| formula | system | method | remark | final-state contribution to the Zn 2p3/2 core-level shift relative to the substrate peak [eV] |
|---|---|---|---|---|
| hydroxyl-terminated wurtzite ZnO(0001) with bridging OH at a surface density of 5.6 nm⁻² | surface Zn atom (bonded to 3 O, and to O of the adsorbate; 1.4 Å below the adsorbate-free surface's top heavy atom) beside the adsorbed product of the step O-InMe2* + H2O → O-InMe(OH)* + CH4 (earlier: InMe3 binds at O-H and loses Me as CH4), coverage 0.92 × 10¹⁴ cm⁻² | r2SCAN ΔSCF on r2SCAN+rVV10 geometries | its lab check passed, but had no case like this; the slab has an unscreened polarization field; the product may have lower forms | 0.16 |